Compound & Space group & System & Functional & Remark & Vacuum work function [eV] \\
\hline
intermetallic Ti$_{4}$FePd$_{3}$ & No. 123 & (110) face, 8.0 Å film & LDA & - & 3.91 \\
intermetallic Ti$_{2}$Pd$_{3}$ & No. 63 & (110) face, 17.8 Å film & vdW-DF3-opt1 & - & 4.17 \\
ordered ZrS$_{1.5}$Se$_{0.5}$ & - & Cl$_{S}$ (site 1 of 3) in a sheet, 1 in 18 & r²SCAN & doubtful & 5.07 \\
intermetallic Hf$_{2}$Zn$_{2}$Ga & No. 127 & (100) face, 12.8 Å film & OFR2 & - & 3.70 \\
Ta$_{3}$V$_{2}$C$_{5}$ (tantalum vanadium carbide) & - & slab model of the (100) surface, about 9 Å thick ({211} on the underlying cubic axes), with Hf for the outermost Ta & v2-sregTM & - & 3.73 \\
Ti6CoS2 & P-62m & (10-10) surface, 11.6 Å film & r²SCAN & doubtful & 3.28 \\
VTe$_{5}$ (vanadium telluride) & No. 63 & two-dimensional structure, 2 layers & rVV10 & doubtful: the k-mesh, or the interpolation on it, may be too coarse & 4.64 \\
intermetallic W$_{5}$Mo$_{4}$ & No. 12 & (100) face, 18.9 Å film & HSE06 & - & 3.92 \\
Sr$_{3}$IrN$_{3}$ (strontium iridium nitride) & No. 176 & (0001) face, 5.2 Å film & GGA-PBEsol & - & 2.71 \\
Cr2C & R-3m & (11-20) surface, 4.1 Å film & HSE06 & - & 4.00 \\
ordered Hf$_{0.5}$Zr$_{0.5}$N & No. 12 & (010) face, 4.7 Å film & GGA-PBEsol & - & 3.74 \\
intermetallic MgNi$_{2}$Al & No. 225 & (110) face, 4.1 Å film & mBEEF & - & 4.00 \\
intermetallic La$_{5}$FeAg$_{2}$ & - & slab model of the (010) surface, about 12 Å thick (on the ordered crystal's own axes) & HSE06 & - & 3.00 \\
HfZrCu6 & R-3 & (11-20) surface, 7.4 Å film & HSE06 & - & 4.60 \\
intermetallic Mg$_{3}$PtAu$_{2}$ & No. 123 & (101) face, 12.1 Å film & HSE06 & - & 3.72 \\
intermetallic SrAu$_{2}$Sn$_{2}$ & No. 11 & (010) face, 6.9 Å film & r²SCAN & - & 3.89 \\